First-principles data

calcium copper oxide (Ca5Cu6O12) (P2/c, no. 13), (010) surface plane, terminated by 2 Ca (out of 5 Ca) over 2 O and 2 O, from the bulk band edges by r2SCAN (remark: The ionisation energy lies outside the usual range, so it may be wrong) => electron affinity χ 2.23 eV
SrCuV2O7 (Pnma), (100) surface, ending in O over O and V, from the bulk band edges by r2SCAN => electron affinity χ 7.14 eV